1. Sr3Cu2O4Cl2 (space group I4/mmm, tetragonal): HSE06, on the structure from r2SCAN, of the electrons alone, at long wavelengths n_max − n_min 0.240, RI 2.030
2. Bi2TiO5 (space group Cmc21): PBE0, of the electrons alone, at long wavelengths n_max − n_min 0.022, RI 2.146
3. beta-Al2TiO5 (space group Cmcm): r2SCAN, of the electrons alone, at long wavelengths n_max − n_min 0.099, RI 1.962; vs expt.: refractive index 2.025 (at 589 nm, least principal value)
4. WMoO4 (space group Cmmm, orthorhombic): HSE06, on the structure from r2SCAN+U, of the electrons alone, at long wavelengths n_max − n_min 0.549, RI 2.761
5. Ba3TiO5 (space group I4/mcm, tetragonal): r2SCAN0, of the electrons alone, at long wavelengths n_max − n_min 0.019, RI 1.889
6. copper metavanadate (space group P-1, triclinic): HSE06, on the structure from r2SCAN+U, of the electrons alone, at long wavelengths n_max − n_min 0.154, RI 2.129
7. Zn2GaO2N (space group Cmc21): r2SCANh, of the electrons alone, at long wavelengths n_max − n_min 0.042, RI 2.081
8. cubic LaAlO3 (space group Pm-3m): r2SCANh, of the electrons alone, at long wavelengths n_max − n_min 0.000, RI 2.061; vs expt.: LaAlO3 (R-3c): refractive index 2 (single crystal, at 611 nm)
9. CaZrN2 (space group R-3m): r2SCANh, of the electrons alone, at long wavelengths n_max − n_min 0.288, RI 2.790
10. MgAlO(BO3) (space group Pnma): r2SCAN, of the electrons alone, at long wavelengths n_max − n_min 0.051, RI 1.692; vs expt.: size of the birefringence 0.038 (sinhalite, single crystal, at 589 nm, natural gem), refractive index 1.69 (sinhalite, single crystal, at 589 nm, mean of the principal indices)
11. antifluorite lithium oxide: HSE06, of the electrons alone, at long wavelengths n_max − n_min 0.000, RI 1.640; vs expt.: refractive index 1.644 (antifluorite (C1), at 589 nm)
12. zircon-type ScVO4 (space group I41/amd): r2SCAN, of the electrons alone, at long wavelengths n_max − n_min 0.187, RI 2.160
13. Fe3CrV4O16 (space group C2): HSE06, on the structure from r2SCAN+U, of the electrons alone, at long wavelengths n_max − n_min 0.037, RI 2.190
14. Be2Si2AsP3 (space group C2): r2SCANh, of the electrons alone, at long wavelengths n_max − n_min 0.026, RI 2.921
15. ZnMnSi2O6 (space group C2/c): HSE06, on the structure from r2SCAN, of the electrons alone, at long wavelengths n_max − n_min 0.044, RI 1.711
16. MgHgS2 (space group I-42d, tetragonal): HSEsol, of the electrons alone, at long wavelengths n_max − n_min 0.023, RI 2.299